Simulation summary

formula; symmetry; case; theory; remark; result
rhombohedral Cd3MgSe2S2; No. 160; SL with (m, n) = (2, 2); PET-MAD-S 1.6 (machine-learned potential); -; volume per atom 26.4 Å^3/atom
orthorhombic VWBC; No. 31; SL with (m, n) = (1, 1); r²SCAN; -; electronic DOS in a window of about ±0.4 eV centered on the Fermi energy 0.296 states/eV per atom
orthorhombic SnGeS4; No. 17; SL with (m, n) = (2, 2); r²SCAN; -; effective mass of electrons 0.47 m₀
xenotime-type dysprosium arsenate; -; -; PBEsol+U; -; computed energy band gap 3.87 eV
orthorhombic BaSrCu2Si4; No. 38; SL with (m, n) = (1, 1); HSE06; -; enthalpy of formation -0.28 eV per atom
Pt2InGaSi2; P21/m; 2 + 2 superlattice; SevenNet-l3i5 (machine-learned potential); -; compression modulus 101 GPa
cubic SbRh3; No. 221; -; PBEsol; doubtful: the average over energy may be far from the value at the Fermi level itself, and can even change the other way; electronic DOS in a window of about ±0.4 eV centered on the Fermi energy 0.763 states/eV per atom
Sc2AgMg; Cmcm; -; LDA; -; computed energy band gap 0.00 eV